DFT results

* CsPbInCl6 in P312: SevenNet-l3i5 (machine-learned potential) volume 39 Å³/atom
* IrSr2Ge in R3m, Ni-on-Ir substitution (NiIr), 25% Ni doping: DFT (r2SCAN) lattice constant a 4.263 Å, mean distance from the doped site to its 3 nearest neighbours 2.404 Å, change in volume per atom -1.542 %